Simulation summary

- bare α-Al2O3(0001), surface Al atom (bonded to 3 O and H; 0.3 Å above the adsorbate-free surface's top heavy atom) beside intact adsorbed BH3, coverage 0.73 per nm²: PBEsol ΔSCF on r2SCAN+rVV10 geometries (remark: its lab check passed, but had no case like this) aluminum 2p3/2 core-electron binding energy shift (ΔCEBE) from the same level in the substrate 0.36 eV